Simulation summary

mTASK run on Ta8Au (I4/mmm) finished: near-Fermi-level density of states (DOS, window half-width ≈ 0.2 eV) = 0.645 states/eV per atom